GeOSe (space group C2) by r²SCAN+SOC → hole-band spin splitting 0.00 meV, valence-band spin-splitting strength α_v 0.11 eV Å, magnitude of the conduction-band spin splitting 27 meV
CsK4O6Re (space group C2/m) by r²SCAN+SOC → hole-band spin splitting 0.00 meV, valence-band spin-splitting strength α_v 0.00 eV Å, magnitude of the conduction-band spin splitting 0.00 meV, spin-splitting coefficient α for conduction electrons 0.00 eV Å
RaC2O4·H2O (space group C2/m) by r²SCAN+SOC → hole-band spin splitting 0.00 meV, valence-band spin-splitting strength α_v 0.00 eV Å, magnitude of the conduction-band spin splitting 0.00 meV, spin-splitting coefficient α for conduction electrons 0.00 eV Å
AgCl6Sn2Tl (space group P1) by r²SCAN+SOC → hole-band spin splitting 4 meV, valence-band spin-splitting strength α_v 0.10 eV Å, magnitude of the conduction-band spin splitting 98 meV
AgNa2PSe4 (space group I-4) by r²SCAN+SOC → hole-band spin splitting 9 meV, valence-band spin-splitting strength α_v 0.25 eV Å, magnitude of the conduction-band spin splitting 3 meV, spin-splitting coefficient α for conduction electrons 0.08 eV Å
ordered Rb0.75Na0.25Br (space group Cmmm) by r²SCAN+SOC → hole-band spin splitting 0.00 meV, valence-band spin-splitting strength α_v 0.00 eV Å, magnitude of the conduction-band spin splitting 0.00 meV, spin-splitting coefficient α for conduction electrons 0.00 eV Å
Cs2H6K3Rb (space group C2/m) by r²SCAN+SOC → hole-band spin splitting 0.00 meV, valence-band spin-splitting strength α_v 0.00 eV Å, magnitude of the conduction-band spin splitting 0.00 meV, spin-splitting coefficient α for conduction electrons 0.00 eV Å
alpha-hafnium molybdate by r²SCAN+SOC → hole-band spin splitting 0.00 meV, valence-band spin-splitting strength α_v 0.00 eV Å, magnitude of the conduction-band spin splitting 0.00 meV, spin-splitting coefficient α for conduction electrons 0.00 eV Å